{"formula": "NbFeNi", "sg": "Imma", "xc": "r2SCAN", "average Bader volume per Nb atom [Å³]": 14.6, "average Bader volume per Fe atom [Å³]": 12.2, "average Bader volume per Ni atom [Å³]": 12.7}
{"formula": "La4CuIn", "sg": "C2/c", "xc": "r2SCAN", "nearest-neighbour La–Cu distance [Å]": 2.95, "NN La–La separation [Å]": 3.33, "nearest-neighbour La–In distance [Å]": 3.36}